Si: the Si(001) surface with 1 C, 1 O and 1 H added, structure 9ed982
functional: our DFT code (PBEsol)
total energy change from the initial state: 0.07 eV

Pt2B2N [I4/mmm], (100) surface
functional: DFT-PBE
work function Φ: 5.14 eV

ClOSb [No. 14]
functional: DFT-HSE06
theoretical VBM–CBM gap: 3.97 eV

BaLuPt [No. 129]
functional: DFT-r2SCAN
volume: 30.2 A^3/atom

HgNi [No. 221]
functional: DFT-PBE
D_calc: 13.79 g cm⁻³
energy above the convex hull of competing phases: 203 meV/atom
cohesive energy per atom: 2.26 eV per atom
Fermi-level density of states: 0.65 per eV per atom
experiment: HgNi (AuCu (L1_0) type, P4/mmm): density 15.4 g/cm³ (X-ray density, X-ray diffraction)

GaAl3Sb4 [P-43m], (110) surface
functional: r²SCAN+rVV10
ionization potential (semilocal DFT): 4.98 eV
χ (semilocal DFT): 4.22 eV

10^19.6 cm⁻³ Be-doped BP from growth at 1100 °C and anion share 0.5
functional: VASP (PBEsol with hybrid band edges)
log10 of the hole concentration in cm⁻³: 19.59
solid solubility as log10(atoms/cm³): 18.90
dopant chemical potential relative to saturation: 0.394 eV

(01-12)-oriented F4H3K surface [No. 167]
functional: r²SCAN+rVV10
ionization potential: 9.75 eV